DFT results

Formula & Space group & System & Functional & Remark & Result \\
\hline
C & Fd-3m & Sn-vacancy complex, charge +1, spin 1/2, about C2h symmetry, nucleus: C with 4 C at 1.52 to 1.55 Å, 2.41 Å from the atom with the most spin, mean of 4 alike & DD-PBE0 on HSE06 geometries & - & A_iso(¹³C) 8.76 MHz; dipolar ¹³C hyperfine coupling constant T (A∥ = a_iso + 2T) 2.45 MHz; atomic spin population (Voronoi partitioning) 0.016 electrons \\
4H-CSi & - & substitutional Rh on the Si site, 4H polytype, charge -1, spin 1, on the hexagonal site of Si, about Cs symmetry, nucleus: C with 3 Si at 1.83 to 1.84 Å and 1 Rh at 2.06 Å, 2.06 Å from the atom with the most spin & HSE06 hybrid DFT & the ground state is unsure & A_iso(¹³C) 12.1 MHz; dipolar ¹³C hyperfine coupling constant T (A∥ = a_iso + 2T) 7.18 MHz; atomic spin population (Voronoi partitioning) 0.184 electrons; s-orbital spin population in the atom's PAW sphere 0.006 electrons; l = 1 component of the spin population in the atom's PAW sphere 0.082 electrons \\